Simulation summary

Q: What does PBE0-D3(BJ) on r2SCAN+rVV10 geometries give for the reaction Ti-O + H2 → Ti-H + H-O of one molecule with one Ti-O bond in SrTiO3 with an amorphous structure (reaction at the bond whose TS lies lowest of those examined) (remark: barely checked against measurements; a learned potential made the glass; probably about 0.2 eV too low, to judge by coupled cluster on molecules; the search is unsure in glasses with a metal; reducing the cations instead may be far more favourable; the attacked bond doesn't fully break; includes the molecule's move from another atom, where it may react more easily)?
A: The ΔE‡ relative to the molecule's lowest minimum beside the bond is 0.43 eV.